With r2SCAN, we obtain for orthorhombic K₂BeS₂ (space group Ibam, No. 72) a crystal density of 2.14 g/cm³, an E_hull (compound itself excluded from the hull) of -44 meV per atom and an E_coh per atom of 3.62 eV per atom.